With PBEsol, we obtain for Rb3AgTe in P63/m an E_f of -0.51 eV per atom.
With HSE06, we obtain for Hg2Zn3S5 in R3m (+2% uniaxial deformation along [11-20]) (remark: without LO-TO splitting) a top zone-centre optical mode of 332 cm⁻¹.
Calculations on ZrPd in Cmcm with vdW-DF2 yield a calculated E_g of 0.00 eV.
Calculations on CsLiZnSe2 in I-4m2 (on the lattice of CsLiZnS2) with HISS+SOC yield a calculated E_g of 3.64 eV.
With M08-HX, we obtain for TeS2 in P-3m1 a calculated E_g of 2.61 eV.
Calculations on CuPt-ordered GaAlAs2 (biaxially strained by +0.75% in the (0001) plane) with GW (G0W0 from HSE06) yield a calculated E_g of 1.94 eV.
Calculations on MnTa2O6 in C2/m with PBEsol+SOC yield a magnetic moment of 0.56 μB per atom.
Calculations on Li2Al2SeS3 in C2 with r²SCAN yield a min. optical phonon freq. at Γ (imag. as negative) of 109.9 cm⁻¹.
Calculations on Bi2RuAlO6 in R-3 with PBEsol yield a magnetic moment of 0.10 μB per atom.
With r²SCAN, we obtain for NiPtCu8 in P4/m (remark: without LO-TO splitting) a top zone-centre optical mode of 250 cm⁻¹.
Calculations on CdZn3Se3Te in R3m with SevenNet-l3i5 (machine-learned potential) yield a min. optical phonon freq. at Γ (imag. as negative) of 46.39 cm⁻¹.
Calculations on WPd4 in R-3m with PBEsol yield a volume per atom of 14.7 Å³/atom.
With PET-OMat-S (machine-learned potential), we obtain for Ge2Si3 in Cm an E_f of 0.01 eV per atom.
With r²SCAN, we obtain for Ti4NbCo5 in P4/mmm (at 3 GPa) a lattice constant a of 2.988 Å, a unit-cell parameter c of 14.96 Å, a density ρ of 7.195 g/cm^3, a mean nearest-neighbour (NN) spacing of 2.572 Å, a minimum first-shell coordination distance d_min of Co of 2.546 Å and a longest Co bond length in the first coordination shell of 2.988 Å.
With WC, we obtain for YZr2N3 in I4/mmm (biaxially strained by -0.5% in the (001) plane) a calculated E_g of 0.00 eV.
Calculations on SrCaF4 in P4/mmm (1 + 1 superlattice) with HSE06+BSE yield a refractive index at 589 nm including excitonic effects of 1.571.
With MS2, we obtain for CaZn2SSe2 in I-4m2 (remark: doubtful: it includes the strain energy of another functional's geometry) an E_f of -1.02 eV per atom.
Calculations on CdAl4P4Te in R3m with HISS yield a calculated lowest direct bandgap of 2.054 eV.
With HISS, we obtain for Pb2SnSe2Te in P-3m1 (+3% biaxial strain in the (10-10) plane) a calculated E_g of 0.34 eV.
Calculations on BaAuGe3 in I4mm with rev-vdW-DF2 yield a volume per atom of 23.8 Å³/atom.
With PBEsol, we obtain for Sc3InAl2N6 in Pmmm a min. optical phonon freq. at Γ (imag. as negative) of 69.15 cm⁻¹.
Calculations on FrInTe2 in P63/mmc with r²SCAN yield a directionally averaged hole effective mass (harmonic mean) of 0.511 mₑ.
Calculations on Zn2ZrO4 in Pbam with MS1 (remark: doubtful: it includes the strain energy of another functional's geometry) yield an E_f of -2.27 eV per atom.
With MACE-MPA-0 (machine-learned potential), we obtain for Pt2CoAl in P4/mmm a volume per atom of 14.0 Å³/atom.
With LDA, we obtain for Ti2NbPd in Cmmm a D(E) averaged from about 0.4 eV below to about 0.4 eV above E_F of 1.013 states/eV per atom.
With PET-MAD-S 1.6 (machine-learned potential), we obtain for In5GaAs3P3 in P3m1 (remark: without LO-TO splitting) a top zone-centre optical mode of 332 cm⁻¹.
With rMGGAC, we obtain for NaAsSe2 in R-3m a conduction-band effective mass of 0.21 mₑ.
Calculations on In3Ga2N4As in R3m with HSE12s yield a volume per atom of 15.8 Å³/atom.
With OFR2, we obtain for Ta3Ti3Ge2Si in P-62m an E_f of -0.54 eV per atom.
With mBEEF, we obtain for WRuAl in P3112 a D(E) averaged from about 0.2 eV below to about 0.2 eV above E_F of 0.609 states/eV per atom.
Calculations on Bi3FeO in Pm-3m with PBEsol+DMFT (remark: not the ground state) yield a largest screened d-shell local moment in the paramagnetic phase of 2.802 Bohr magnetons and an instantaneous d-shell moment (maximum over sites) of 2.887 Bohr magnetons.
Calculations on MgV2F6 in C2/m with r²SCAN (remark: not the ground state) yield a magnetic moment of 0.67 μB per atom.